When Pd3Ni3GeSi5 (space group P4mm) (-1.2% uniaxial strain along [110]) is calculated with DFT-r2SCAN, the unit-cell parameter a is 3.256 Å, the lattice parameter c is 14.71 Å, the density ρ is 7.544 g cm⁻³, the avg. NN distance rNN is 2.360 Å, the shortest bond length from Ni to its first coordination sphere is 2.273 Å and the maximum distance from Ni to its first-shell neighbors is 2.848 Å.

When PdRuVSi3 (space group #25) is calculated with DFT-r2SCAN, the D(E) averaged from about 0.2 eV below to about 0.2 eV above EF is 0.451 states/eV per atom.

We ran DFT-HSE06 on CuZn2Gd2 (space group #12) and found that its heat of formation is -0.3 eV atom⁻¹.

When CuAs2PtO6 (space group #146) is calculated with MACE-MPA-0 (machine-learned potential) (remark: without LO-TO splitting), the highest-frequency Γ mode without LO–TO splitting is 659 cm^-1.